Computed values

| Crystal | Symmetry | Case | Functional | Remark | Result |
|---|---|---|---|---|---|
| Ni₃In₂ | P3̄m1 | - | r²SCAN-L | - | calculated band gap 0.00 eV |
| Ta₁₆Cu₂Au₂AlGa₃ | I422 | P = 1.5 GPa | DFT-r2SCAN | - | DOS within ~0.4 eV of E_F 0.605 states/eV per atom |
| Rh₄CuAl₃ | R3̄m | - | RPA@r²SCAN | - | formation energy -0.86 eV atom⁻¹ |
| MnGaSi | Pnma | - | r²SCAN+rVV10 | doubtful | hole effective mass (harmonic mean over directions) 1.173 m_e |
| Ti₂CoMg | F4̄3m | fixed Mn₂CoMg cell | BEEF-vdW | - | magnetic moment per atom 0.29 μB/atom |
| SnCd2S2Se | I4mm | +0.75% biaxial strain in the (110) plane | DFT (LDA) | - | DOS within ~0.2 eV of E_F 0.165 states/eV per atom |
| C5RuSe5 | C2/c | - | rVV10 | without LO-TO splitting | ω_max(Γ) 1166 cm-1 |
| nevskite (BiSe) | - | +1.5% strain along the [11̄00] axis, no transverse cell relaxation | r²SCAN+D3(BJ) | - | elastic strain energy 1.476 meV/atom; uniaxial stress σ (positive in tension) 1.129 GPa |
| Rb₂TlAs | Amm2 | fixed Cs₂TlAs cell | DFT-r2SCAN | - | K_0 9 GPa |
| PdFe₂CoNi | P4mm | - | HISS | - | calculated band gap 0.00 eV |
| Sr2Ta2O7 | Cmcm | - | DFT-r2SCAN | - | electron effective mass m* 0.74 m_e |
| Ti₅Ni₃ | Im3̄m | - | vdW-DF | doubtful: it includes the strain energy of another functional's geometry | formation energy -0.21 eV atom⁻¹ |
| Sn₂CrTe₂F₂ | P4̄m2 | +1.5% (001) biaxial strain | DFT-r2SCAN | not the ground state | magnetic moment per atom 0.00 μB/atom |
| Sc2Pt11AuIn2 | I4/mmm | - | DFT-PBEsol | - | calculated band gap 0.00 eV |
| RuIrCuZn | F-43m | - | DFT-PBEsol | - | atomic volume 13.3 Å³ per atom |
| LaNiO₆I | P312 | - | DFT-PBEsol | - | lowest zone-centre optic mode frequency (negative when imaginary) 120.0 cm-1 |